a single W adatom on Cu(100) with In in a quarter of its top layer / r2SCAN+rVV10 (remark: this method missed its lab check on metal adatoms; the adatom is metastable, as it's lower once it enters or rearranges the surface; functionals disagree on its spin; the added element's arrangement is assumed) / adatom binding energy relative to the free atom (negative = bound) -3.258 eV